Simulation summary

* Co2AlGe2 (space group C2/m): r²SCAN volume 13.2 Å³/atom
* EuZn2Ga2 (space group P4/nmm): HISS net magnetic moment 1.40 μB/atom